DFT results

LC-ωPBE-D3(BJ)/SMD//B3LYP-D4 gives the aqueous cleavage of the Si-Si bond of Si(OH)3-SiH2PH2 (a cluster model of phosphorus-doped silicon) by HF2⁻ (3 further explicit waters, etchant at 1 mol/L, associative path) (remark: this method missed its lab check; in ωB97M-V/SMD it lies below a neighboring minimum, so is no barrier from that side) a Gibbs free energy of TS3 (H transfer) relative to the separated reactants at 25 °C of 49.9 kJ mol⁻¹.
LC-ωPBE-D3(BJ)/SMD//B3LYP-D4 predicts that the aqueous cleavage of the Si-H bond of SiH(GeH3)2-H (a cluster model of SiGe) by OH⁻ with N(CH3)4⁺ (3 further explicit waters, etchant at 1 mol/L, its parts already together, associative path) (remark: this method missed its lab check; in ωB97M-V/SMD it lies below a neighboring minimum, so is no barrier from that side) has a Gibbs free energy of TS3 (H transfer) relative to the separated reactants at 25 °C of 52.9 kJ mol⁻¹.
PBE0-D3(BJ)/SMD//B3LYP-D4 predicts that the cleavage of the Si–N bond in the cluster model Si(SiH3)2(NH2)–NHSiH3 of silicon-rich nitride by HF in water (3 further explicit waters, etchant at 1 mol/L, associative path) (remark: this method missed its lab check; no saddle was found, so a constrained structure stands in for it; in ωB97M-V/SMD it lies below a neighboring minimum, so is no barrier from that side) has a free energy of the third transition state (Si-N bond breaking) with respect to the isolated reactants at 25 °C of 0.7 kJ mol⁻¹.
ωB97M-V/SMD//B3LYP-D4 gives the aqueous cleavage of the B-O bond of BF2-OSi(OH)3 (a cluster model of borosilicate glass) by HF with H3PO4 (3 further explicit waters, etchant at 1 mol/L, its parts already together, associative path) (remark: this method missed its lab check; no saddle was found, so a constrained structure stands in for it) a free energy of the third transition state (B-O bond breaking) with respect to the isolated reactants at 25 °C of 39.2 kJ mol⁻¹.